Al2GeO6Zn [R3] by r²SCAN → mass density 5.27 g/cm³, energy relative to the most stable decomposition products 70 meV atom⁻¹, E_coh per atom 5.46 eV atom⁻¹